Calculated properties

Formula & Space group & Theory & E_f [eV/atom] \\
\hline
KCaClBr2 & #63 & DFT-r2SCAN & -2.40 \\